First-principles data

According to r2SCAN on HSE06 geometries, a gallium-for-aluminum substitution paired with a chlorine-for-oxygen substitution in sapphire (alumina) (charge +2, spin 1/2, about C1 symmetry, nucleus: Al with 5 O at 1.77 to 2.04 Å and 1 Cl at 2.27 Å, 2.01 Å from the atom with the most spin) (remark: the isotropic part lacks core polarization) has an isotropic ²⁷Al hyperfine coupling a of -9.08 MHz and an axial ²⁷Al hyperfine coupling b (A∥ = a + 2b) of 0.63 MHz.

According to DFT (r2SCAN), a Zn atom (with a share of the trapped electrons; neighbours O at 1.93, 2.08 and 2.11 Å; nearest metal Ga at 2.39 Å; 1.62 Å from the defect) at an O vacancy with one H 2.4 Å away (charge -1; as H on metal; the missing O was bonded to 1 Ga and 2 Zn; the metals nearest to the vacant site are Ga at 1.4 Å, Zn at 1.6 Å, Zn at 1.7 Å, Ga at 3.3 Å and Ga at 3.4 Å) in non-crystalline Ga-Zn oxide of metal composition Ga:Zn = 1:1 (remark: a learned potential made the glass; metals trap two of the electrons) has a gain of s electrons in the atom's sphere (relative to the same atom without the defect) of 0.09.

According to DFT (r2SCAN), a Zn atom (bonded to 4 O; to 5 O without the defect; 2.71 Å from the defect) at interstitial H (charge +1; as a hydroxyl; nearest metals Ga at 2.3 Å, Zn at 2.4 Å, Ga at 2.4 Å, Ga at 2.6 Å and Zn at 2.7 Å) in non-crystalline Ga-Zn oxide of metal composition Ga:Zn = 1:2 (remark: such values missed their lab check; a learned potential made the glass) has a quadrupole coupling C_Q of ⁶⁷Zn of 18.1 MHz and a field-gradient asymmetry η of 0.76.

At the r2SCAN+rVV10 level, the reaction O-Zr(C5H5)(NMe2)2* → O-ZrH(C5H5)(NMe2)* + MeN=CH2 (β-hydride elimination; following O-H* + ZrCp(NMe2)3 → O-Zr(C5H5)(NMe2)2* + HNMe2; the grafted Zr is bonded to two O of the surface) on hydroxylated m-ZrO2(-111), OH_br density = 4.5 nm⁻² (br = bridging) (in-plane supercell area 1.33 nm²) (remark: the saddle may be that of another motion) shows a Bader charge of the reacting Zr atom at the transition state of 2.27 e, a Bader charge of the reacting C atom at the transition state of 0.79 e, a Bader charge of the reacting N atom at the transition state of -1.28 e and a Bader charge of the reacting H atom at the transition state of -0.51 e.

At the optB88-vdW//rev-vdW-DF2 level, the reaction Al(CH2CHCH2)(N(CH3)2)2* → Al(CH2CHCH2)(N(CH3)2)* + N(CH3)2* on Al-terminated Ni2Al3(10-11) (remark: the same calculation in rev-vdW-DF2 missed its lab check) shows an activation barrier from the adsorbed reactant of 0.68 eV and an energy of the transition state relative to the gas-phase reactant of -2.79 eV.

According to RPBE ΔSCF on r2SCAN+rVV10 geometries, a surface Co atom (bonded to 9 Co, and to 2 C of the adsorbate; 0.1 Å above the adsorbate-free surface's top heavy atom; one of 2 alike) beside intact adsorbed PhSH on bare Co(0001) (coverage 1.19 per nm²) (remark: its lab check passed, but had no case like this; its calibration, in a metal, may not carry over; at best metastable, as a reacted form is lower; about the mean of a spin-split line) has a core-level Co 2p3/2 binding energy (from the Fermi level, calibrated to one measured line) of 778.19 eV.

At the hybrid DFT (HSE06) level, a gallium-for-cadmium substitution in sphalerite-type cadmium telluride shows a distance from the Ga atom to its nearest neighbour, Te (charge +1) of 2.66 Å and a displacement of the Ga atom from the lattice site (charge +1) of 0.01 Å.

According to r2SCAN+rVV10, a cluster of 5 Re atoms on the bare TaC(100) surface (lowest-energy 2D structure, lying flat) has a shortest Re-Re distance within the cluster of 2.42 Å, a shortest distance to a surface C atom of 1.96 Å, a net Bader charge on the cluster of -0.28 e, a net Hirshfeld spin moment on the cluster of 1.2 μB and an adhesion energy against the free cluster frozen in this shape (positive if bound) of 17.38 eV.

According to optB88-vdW//rev-vdW-DF2, the reaction Al(CH3)2Cl* → Al(CH3)Cl* + CH3* on Al/Ni-terminated NiAl(110) precovered with 3.0 Me-amd per nm² (1.64 nm² cell, Me-amd: N,N'-dimethylacetamidinate) (remark: the same calculation in rev-vdW-DF2 missed its lab check on clean surfaces' barriers) has an activation barrier from the adsorbed reactant of 0.92 eV.

According to PBE0-D3(BJ)/SMD//B3LYP-D4, the cleavage of the Zn–O bond of the Zn(OH)(H2O)2–OIn(OH)2(H2O) cluster by H3PO4 in aqueous solution (model of In, Ga, Zn or Sn oxide, e.g. IGZO or ITO) (3 extra explicit H2O, [etchant] = 1 M, incoming ligand coordinates to the metal first) (remark: this method missed its lab check; includes the metal's uptake of water; the metal may hold too few waters; forms with a further bridge, which can be much lower, were left out) has a Gibbs energy of the reactant complex relative to the separated reactants (25 °C) of -63.7 kJ/mol, a Gibbs energy of the first transition state relative to the separated reactants (Zn-O forms, 25 °C) of -51.6 kJ/mol and a Gibbs energy of the second transition state relative to the separated reactants (Zn-O breaks and H transfer, 25 °C) of -38.6 kJ/mol.

According to r2SCAN-D4//ωB97X-D3(BJ), gaseous V(vinyl)Cl3 (name: trichloro(vinyl)vanadium) (remark: not checked against measurements; this method's vertical and adiabatic electronic energies are in an impossible order, so at least one is poor) has a vertical ionization energy of 8.34 eV and an adiabatic ionization energy (the cation is rearranged) of 8.75 eV.

At the r2SCAN on HSE06 geometries level, a scandium-for-hafnium substitution paired with a gallium-for-hafnium substitution in ordered Hf0.5Zr0.5O2 [Pc] (polar orthorhombic phase, Hf and Zr in alternate (001) planes, charge -1, spin 1/2, about C1 symmetry, nucleus: Hf with 7 O at 2.03 to 2.31 Å, 4.7 Å from the atom with the most spin) (remark: this charge is never the stable one; the isotropic part lacks core polarization) shows an isotropic ¹⁷⁷Hf hyperfine coupling a of 4.19 MHz and an axial ¹⁷⁷Hf hyperfine coupling b (A∥ = a + 2b) of 1.05 MHz.

According to rev-vdW-DF2//r2SCAN+rVV10, H2 on the bare (0001) facet of hexagonal La2O3 (adsorbed without dissociation, 0.83/nm²) has an adsorption energy (negative if bound) of -0.08 eV.

According to DFT (r2SCAN), an O atom (bonded to 3 In and 1 Zn; 1.79 Å from the defect) at interstitial H (charge +1; as a hydroxyl; nearest metals In at 2.3 Å, In at 2.5 Å, In at 2.6 Å, Zn at 2.7 Å and In at 2.8 Å) in amorphous In-Ga-Zn-O (In:Ga:Zn = 3:2:1) (remark: such values missed their lab check; a learned potential made the glass) has a quadrupole coupling C_Q of ¹⁷O of 2.77 MHz and a field-gradient asymmetry η of 0.65.

At the r2SCAN on r2SCAN+rVV10 geometries level, an N atom (bonded to 2 C and Si) of intact adsorbed SiH3(NiPr2) on bare β-Si3N4 (0001) surface (surface coverage 0.67 nm⁻²) (remark: the surface is metastable, as it has a lower form; at best metastable, as a reacted form is lower) shows a Bader charge of N (ground state) of -1.55 e, a Bader charge of N (with the core hole, counting its charge) of -1.33 e and an adsorbate's gain of Bader electrons with the core hole (which overstates the charge transfer) of 0.18.

According to rev-vdW-DF2, the bond-breaking step HCOOH* → COOH* + H* on oxygen-precovered ruthenium (10-15), 8.9 O nm⁻² (slab cell with a surface area of 1.35 nm²) (remark: this method missed its lab check on clean surfaces' barriers; the layer rearranges into a higher form than its reference, and a lower one may exist; the search may have missed a lower arrangement of the layer; the clean surface's value is doubtful) has an energy of the transition state less that on the clean surface, both relative to the gas of 1.14 eV.

According to r2SCAN+rVV10 on rev-vdW-DF2 geometries, an ordered monolayer of the sulfonic acid C18H38O3S (R-SO3H → RSO3* + H*, R = octadecyl, H* on a surface anion) on wurtzite ZnO, clean (10-10) surface (Γ = 2.39 molecules nm⁻², 2/cell) (remark: not checked against measurements) has a reaction energy per molecule (from the uncoated surface and the gas, negative if favourable) of -4.36 eV.

At the DFT (r2SCAN) level, polar orthorhombic (Pca21) Hf0.5Zr0.5O2 with Sr on 3.12% of the cation sites and compensating vacancies on 1.56% of the O sites ((111)-oriented film at 0% epitaxial strain, biaxial, one Zr16Hf15SrO63 special quasirandom structure, uniform switching in which polar layers become spacers and vice versa) (remark: the same calculation in r2SCAN+rVV10 missed its lab check; real films switch at far lower fields) shows an intrinsic coercive field from the path's steepest slope (forward) of 11.2 MV/cm and an intrinsic coercive field from the path's steepest slope (backward) of 9.9 MV/cm.

At the optB88-vdW//rev-vdW-DF2 level, scission of surface-bound Hf(NH3)Br4 into surface-bound HfBr4 and NH3 on the Hf/N termination of HfN(100) (remark: this method puts whole depositions too far uphill) shows a reaction energy (each species adsorbed separately) of 0.04 eV.

According to DFT (LDA), antipolar orthorhombic (Pbca) ZrO2 with Ga on 6.25% of the cation sites and compensating vacancies on 1.56% of the O sites (clamped to the polar phase's (111) plane at +2% biaxial strain, in its own lowest orientation, one quasi-random Zr30Ga2O63 cell) (remark: not checked against measurements) has a shortest edge of the pseudocubic cell of 5.022 Å, a middle edge of the pseudocubic cell of 5.068 Å and a longest edge of the pseudocubic cell of 5.227 Å.

At the DFT (r2SCAN) level, Ga on Si's site near the interface of SiO2 on the polar faces of Al0.25Ga0.75N (6.0 Å into the amorphous SiO2 from interface 1, the metal face, (0001), of Al0.25Ga0.75N against SiO2, at a site bonded to 4 O) (remark: one site in one model; includes a wider rearrangement of the stack; the same calculation in HSE06 missed its lab check) shows a transition level above valence band of Al0.25Ga0.75N (0/-1) of 0.32 eV.

According to rev-vdW-DF2//r2SCAN+rVV10, the reaction OH(surface) + HF(g) → F(surface) + H2O(g) on α-quartz SiO2(10-10) with 7.6 vicinal silanols per nm², after replacing 7.6 OH per nm² by F (1.31 nm² slab cell) (remark: not checked against measurements) has a mean reaction energy (from zero up to this coverage) of -0.19 eV and a mean reaction energy (from 5.4 per nm² up to this coverage) of -0.23 eV.

At the optB88-vdW//rev-vdW-DF2 level, the reaction SiH3CH3* → SiH2CH3* + H* on Si-terminated tetragonal MoSi2(112) precovered with 5.6 I per nm² (1.24 nm² cell) (remark: the same calculation in rev-vdW-DF2 missed its lab check on clean surfaces' barriers; the surface itself rearranges; the barrier may be far too high, as the path may not begin at the reactant's lowest pose; the layer rearranges into a higher form than its reference, and a lower one may exist; the search may have missed a lower arrangement of the layer) shows an activation barrier from the adsorbed reactant of 1.17 eV.

At the HSE06 on r2SCAN geometries level, a Zn atom (bonded to 4 O; 3.57 Å from the defect) at an O vacancy (charge +2; the missing O was bonded to 2 In and 2 Zn; nearest metals Zn at 2.4 Å, In at 2.5 Å, Zn at 2.7 Å, In at 2.8 Å and Zn at 2.9 Å) in non-crystalline In-Zn oxide of metal composition In:Zn = 1:1 (remark: such values missed their lab check; a learned potential made the glass) shows a quadrupole coupling C_Q of ⁶⁷Zn of -25.2 MHz.

According to DFT (r2SCAN), scandium diffusion by exchange with a vacancy in vanadium nitride [P-6m2] (replacing vanadium, with a vanadium-site vacancy as its partner) (remark: a structure wasn't relaxed in its final electronic state) has a Bader charge of Sc (at the transition state) of 1.70 e, a magnetic moment of Sc (at the transition state) of 0.02 μB, a relaxation volume (at the transition state) of 6.2 Å³, a shortest Sc-N distance (at the transition state) of 2.10 Å and a shortest Sc-V distance (at the transition state) of 2.66 Å.

According to optB88-vdW//rev-vdW-DF2, the elementary step SiH3CH3* ⟶ CH3* + SiH3* on TaSi2(10-12) (Si termination) precovered with 7.9 CH3O/nm² (slab cell with a surface area of 1.53 nm²) (remark: the same calculation in rev-vdW-DF2 missed its lab check on clean surfaces' barriers; the surface itself rearranges; the layer rearranges into a lower form than its reference; an adsorbed state may be short-lived; it may split as it lands; the layer has a lower arrangement that the search missed; the barrier may be too high, as the path starts above the reactants' lowest state; counts from the reactant's rearranged layer; the top may be too high, as its layer is in a higher form than the reactant's; the search may have missed a lower arrangement of the layer; may include a further rebuilding of the surface) has an activation barrier from the adsorbed reactant of 3.75 eV.

At the LAK on r2SCAN geometries level, an O atom (bonded to 2 Ga and 1 Zn; 3.11 Å from the defect) at an O vacancy holding one H (charge +1; as H on metal; the missing O was bonded to 1 In and 2 Ga; nearest metals Ga at 1.7 Å, In at 2.7 Å, Ga at 2.9 Å, Ga at 3.0 Å and Zn at 3.1 Å) in amorphous In-Ga-Zn oxide (In:Ga:Zn = 1:2:1) (remark: such values missed their lab check; a learned potential made the glass) shows a quadrupole coupling C_Q of ¹⁷O of -4.63 MHz.

According to RPBE on r2SCAN geometries, an extra Ru atom in amorphous W50Si20N30 (relaxed from the largest voids, mean over sites) (remark: the same calculation in r2SCAN missed its lab check; a learned potential made the glass; an estimate, as the glass settled further at some sites; single hops understate the barrier to diffusion) has a solution energy at the easiest hop's saddle (against bulk Ru) of 1.67 eV.

According to hybrid DFT (HSE06), a platinum-for-germanium substitution in argutite (germanium dioxide) (charge +1, spin 1/2, about D2h symmetry, nucleus: O with 2 Ge at 1.88 to 1.93 Å and 1 Pt at 1.95 Å, 1.95 Å from the atom with the most spin, mean of 4 alike) has a net p spin on the atom (in its PAW sphere) of 0.043 electrons.

According to PBE0-D3(BJ)/SMD//B3LYP-D4, the reaction in which H2O2 in water oxidizes the gallium–antimony bond of the GaSb model cluster GaCl2(H2O)-SbH2 (3 further explicit waters, etchant at 1 mol/L, a second alternative to the lowest path found, multistep oxidation) (remark: this method missed its lab check; the vibrations don't confirm a saddle; the metal has fewer neighbors than in many solids, so may react far more easily than its film; the metal may hold too few waters; ωB97M-V's barriers on metals are below measured ones) has a Gibbs energy barrier at 25 °C (largest rise from the reactants or any minimum reached first) of 88.1 kJ/mol.

At the DFT (r2SCAN) level, Ru on Ti's site in rutile TiO2 [P42/mnm] (net spin 2 μB at charge 0 and 1 μB at charge -1) (remark: depends on the cell's size; the host also self-traps holes; such values missed their lab check) shows an emission width at 0 K (hole capture at charge -1) of 0.46 eV.

According to HSE06 on r2SCAN geometries, an O atom (bonded to 3 In; 2.55 Å from the defect) at an O vacancy holding one H (charge -1; as H on metal; the missing O was bonded to 1 In and 2 Ga; nearest metals Ga at 1.6 Å, Ga at 1.6 Å, In at 2.3 Å, In at 3.4 Å and Ga at 3.6 Å) in non-crystalline In-Ga oxide of metal composition In:Ga = 1:1 (remark: such values missed their lab check; a learned potential made the glass; metals trap two of the electrons, and in HSE06 such forms are almost never as stable as charge +1) has a quadrupole coupling C_Q of ¹⁷O of 3.76 MHz.